Calculations on Cr₂V (space group #139) with PET-OMat-S (machine-learned potential) yield a volume per atom of 12.1 Å³ per atom.